DFT results

## Ba2GaTaO6 in R-3m
r²SCAN with spin–orbit coupling results
spin-orbit-induced spin splitting in the valence band: 0.00 meV
valence-band spin-splitting constant: 0.00 eV Å
CB spin splitting: 0.00 meV
coefficient α of the linear-in-k spin splitting in the conduction band: 0.00 eV Å

## BaCaCdSe₃ in Cmcm
r²SCAN with spin–orbit coupling results
spin-orbit-induced spin splitting in the valence band: 0.00 meV
valence-band spin-splitting constant: 0.00 eV Å
CB spin splitting: 0.00 meV
coefficient α of the linear-in-k spin splitting in the conduction band: 0.00 eV Å

## MgNpO₆Sc in P3̄1c
r²SCAN with spin–orbit coupling results
spin-orbit-induced spin splitting in the valence band: 0.00 meV
valence-band spin-splitting constant: 0.00 eV Å
CB spin splitting: 0.00 meV
coefficient α of the linear-in-k spin splitting in the conduction band: 0.00 eV Å

## Br₄KRbSn in I4mm
r²SCAN with spin–orbit coupling results
spin-orbit-induced spin splitting in the valence band: 0.00 meV
valence-band spin-splitting constant: 0.23 eV Å
CB spin splitting: 0.00 meV
coefficient α of the linear-in-k spin splitting in the conduction band: 0.34 eV Å

## CaCdF₆Tl₂ in P4/mmm
r²SCAN with spin–orbit coupling results
spin-orbit-induced spin splitting in the valence band: 0.00 meV
valence-band spin-splitting constant: 0.00 eV Å
CB spin splitting: 0.00 meV
coefficient α of the linear-in-k spin splitting in the conduction band: 0.00 eV Å

## Cu₃Po₄Ta in P4̄3m
r²SCAN with spin–orbit coupling results
spin-orbit-induced spin splitting in the valence band: 3 meV
CB spin splitting: 0.00 meV

## F₆K₂O₄SSb₂ in P2₁/c
r²SCAN with spin–orbit coupling results
spin-orbit-induced spin splitting in the valence band: 0.00 meV
valence-band spin-splitting constant: 0.00 eV Å
CB spin splitting: 0.00 meV
coefficient α of the linear-in-k spin splitting in the conduction band: 0.00 eV Å

## AgAs₃Mg₄O₁₂ in I4̄2d
r²SCAN with spin–orbit coupling results
spin-orbit-induced spin splitting in the valence band: 5 meV
CB spin splitting: 0.00 meV